Compound & Symmetry & Method & Remark & E_form [eV atom⁻¹] \\
\hline
Ti-Rh-Pt-Cu compound TiRhPtCu & Pmmm & PET-OMat-S (machine-learned potential) & - & -0.7 \\
KSc2NbO6 (potassium scandium niobium oxide) & R3 & AM05 & doubtful: it includes the strain energy of another functional's geometry & -3.0 \\
MgSnH6 & P312 & WC & - & 0.2 \\
V-Cr-Mo compound VCr4Mo2 & R-3m & PBEsol & - & 0.0 \\
Ti5TaPt6 & Cmmm & PBEsol & - & -0.9 \\
SnGeGa4Se8 & R3m & PBEsol & - & -0.3 \\
CaSe2O5 & C2/c & PBEsol & - & -1.5 \\
FeCo3B4 (iron cobalt boride) & Pmm2 & r2SCAN & doubtful: it includes the strain energy of another functional's geometry & -0.2 \\
Sc-Ag-In compound ScAgIn2 & Fm-3m & MS0 & - & -0.3 \\
Zr3SSe2Te3 & P3m1 & BEEF-vdW & - & -1.2 \\
PdCo2PtGe2 (palladium cobalt platinum germanide) & P3m1 & LDA & - & -0.3 \\
Pb3Ni2O5 & Cmmm & LDA & doubtful: it includes the strain energy of another functional's geometry & -1.1 \\